Calculated properties

r²SCAN+rVV10 predicts that orthorhombic Ca2GeSe4 (Pnma) has a closest Ge–Se contact distance of 2.33 angstrom and a closest Ca–Se contact distance of 2.89 angstrom.
r²SCAN+U+rVV10 gives trigonal FeC2O6 (P-3) a closest C–O contact distance of 1.28 angstrom and a closest Fe–O contact distance of 1.99 angstrom.
r2SCAN gives monoclinic PuNpO6Br2 (C2/m) a closest Pu–O contact distance of 1.73 angstrom, a closest Np–O contact distance of 1.87 angstrom and a minimum Br–Br interatomic distance of 2.85 angstrom.
r2SCAN predicts that tetragonal AgCuPd2 (P4/mmm) has a closest Pd–Ag contact distance of 2.75 angstrom and a closest Pd–Cu contact distance of 2.75 angstrom.
r2SCAN predicts that Ho3Ni6Al2 (Im-3m) has a closest Ni–Al contact distance of 2.44 angstrom and a closest Ho–Ni contact distance of 2.75 angstrom.
r2SCAN gives orthorhombic Al5Au2Ca (Immm) a closest Au–Al contact distance of 2.52 angstrom and a closest Ca–Au contact distance of 3.15 angstrom.
r2SCAN predicts that tetragonal Ru5VSc2B2 (P4/mbm) has a closest Ru–B contact distance of 2.20 angstrom, a closest V–Ru contact distance of 2.56 angstrom and a closest Sc–B contact distance of 2.66 angstrom.
r2SCAN predicts that orthorhombic GaZn3Hf4 (Pmm2) has a minimum Zn–Zn interatomic distance of 2.51 angstrom, a closest Zn–Ga contact distance of 2.52 angstrom, a closest Hf–Zn contact distance of 2.82 angstrom and a closest Hf–Ga contact distance of 2.83 angstrom.
r2SCAN gives orthorhombic CrNbB4 (Immm) a minimum B–B interatomic distance of 1.75 angstrom, a closest Nb–B contact distance of 2.38 angstrom and a closest Cr–B contact distance of 2.39 angstrom.
r2SCAN predicts that Pd2CuAl (P4/mmm) has a closest Pd–Al contact distance of 2.60 angstrom and a closest Pd–Cu contact distance of 2.62 angstrom.
r²SCAN+rVV10 gives monoclinic Ce3K2S6 (C2/m) a closest Ce–S contact distance of 2.79 angstrom and a closest K–S contact distance of 3.23 angstrom.
r²SCAN+U gives orthorhombic FeLi5F8 (Cmmm) a closest Li–F contact distance of 1.92 angstrom and a closest Fe–F contact distance of 1.93 angstrom.